Computed values

With r2SCAN ΔSCF, we obtain for a Ga atom (neighbours O at 1.81, 1.84, 1.87 and 1.89 Å; nearest metal Ga at 3.09 Å) in amorphous Ga-Zn mixed oxide with a molar Ga-to-Zn ratio of 2:1 (quenched, defect-free, sample ID 7) (remark: not checked against measurements; a learned potential made the glass) a core-level Ga 2p binding-energy shift (relative to its element's mean in the defect-free film) of 0.03 eV.
Calculations on a Ga atom (neighbours O at 1.82, 1.85, 1.88 and 1.97 Å; nearest metal Ga at 2.82 Å; 2.32 Å from the defect) at an O vacancy (charge +2; the missing O was bonded to 4 Ga; nearest metals Ga at 2.1 Å, Ga at 2.1 Å, Ga at 2.3 Å, Ga at 2.4 Å and Ga at 3.1 Å) in amorphous Ga2O3 with LAK ΔSCF on r2SCAN geometries (remark: not checked against measurements; a learned potential made the glass; without the cell's charged background, about 0.2 eV higher per unit of positive charge) yield a core-level Ga 2p binding-energy shift (relative to its element's mean in the defect-free film) of 0.78 eV.
Calculations on a Ga atom (neighbours O at 1.76, 1.82, 1.85 and 1.88 Å; nearest metal Ga at 3.05 Å; 2.88 Å from the defect) at an O vacancy (charge +2; the missing O was bonded to 2 Ga; nearest metals Ga at 2.7 Å, Ga at 2.7 Å, Ga at 2.9 Å, Ga at 2.9 Å and Ga at 3.4 Å) in amorphous In-Ga mixed oxide with a molar In-to-Ga ratio of 1:5 with HSE06 ΔSCF on r2SCAN geometries (remark: not checked against measurements; a learned potential made the glass; includes a lasting rearrangement of the glass; without the cell's charged background, about 0.2 eV higher per unit of positive charge) yield a core-level Ga 2p binding-energy shift (relative to its element's mean in the defect-free film) of -0.46 eV.